DFT results

At the BEEF-vdW level, a neutral missing Pt atom (site 3 of 4) in Pt$_4$CuAl$_7$ in R3m (48-atom supercell) shows a density of states within about 0.4 eV of the Fermi level of 0.384 states/eV per atom. Experiment gives CoPd (phase not stated) an ordered moment of 2 μB (for Co, neutron diffraction). According to MS1, CoPd in P$\bar{6}$m2 has a density of states within about 0.4 eV of the Fermi level of 0.692 states/eV per atom, a spin polarisation near the Fermi level of -46.28 % and a largest spin moment on one atom of 2.189 μB. According to MS-PBEl, the ThNiSi(100) surface in I4$_1$md (film thickness 8.1 Å) has a theoretical band gap of 0.0 eV. According to rev-vdW-DF2, WSSe in Pnma has a hole mass (harmonic mean over directions) of 0.772 m_e. At the DFT (PBEsol) level, Mn$_2$CrGeN in I4/mcm (remark: doubtful) shows a transverse speed of sound in a polycrystal of 3.913 km/s and an elastic Debye temperature of 591.7 K. At the HSE06 hybrid DFT level, the ordered Hg$_{0.6}$Zn$_{0.4}$Te(100) surface in C2 (film thickness 10.0 Å) shows a theoretical smallest direct gap of 2.003 eV. At the HSE06@PBE level, N substituting for O (site 4 of 4) in Sn3GeO8 in Pmmm (1 in 16) (remark: doubtful: differences from other cells or methods may come from unequal k-meshes, smearings or other settings) shows a largest spin moment on one atom of 0.302 μB. According to r2SCAN meta-GGA, a neutral missing C atom in TiCrAlC in P$\bar{6}$m2 (relative to the pure elements, supercell of 32 atoms) (remark: doubtful: the cells may be in different spin or electronic states, so their differences needn't come from the stated change) has a formation energy of 1.2 eV. At the r2SCAN meta-GGA level, a neutral missing Ga atom (site 2 of 2) in BaGa$_2$SiSe$_6$ in P1 (30-atom supercell) shows a mean outward shift of the defect site's first shell of neighbours of -0.306 Å and a largest shift of a host atom of 1.215 Å. According to r2SCAN meta-GGA, a Sn dopant on a Si site in SrAuSi in P$\bar{6}$m2 (1 in every 8 substituted) has a density of states within about 0.4 eV of the Fermi level of 0.503 states/eV per atom. According to r²SCAN+rVV10, an As dopant on a Sn site in 4H-tin disulfide (1 in every 8 substituted) has a substitution energy of 1.9 eV. According to vdW-DF3-opt2, the RbCuTe$_3$(001) surface in C2/c (film thickness 11.5 Å) has a theoretical band gap of 0.0 eV. According to r²SCAN+SOC, a neutral Pd vacancy (next to 8 Au and 4 Pd) in Pd3Au4Cu in C2/m (32-atom cell) (remark: doubtful: the average over energy may be far from the value at the Fermi level itself, and can even change the other way) has a density of states within about 0.4 eV of the Fermi level of 0.445 states/eV per atom. According to r2SCAN meta-GGA, the DyAl(110) surface in Pm$\bar{3}$m (film thickness 5.0 Å) has a net magnetic moment of 2.5 μB/atom. According to HSE06 hybrid DFT, the Cs$_2$MoOF$_5$(100) surface in I4mm (film thickness 6.4 Å) has a theoretical band gap of 3.4 eV. According to r2SCAN meta-GGA, the tungsten(110) surface in Pm$\bar{3}$n (film thickness 8.0 Å) has a mean distance to the nearest neighbour of 2.557 Å, a distance between the film's outermost nuclei of 6.678 Å and a shortest distance between two atoms of 2.522 Å.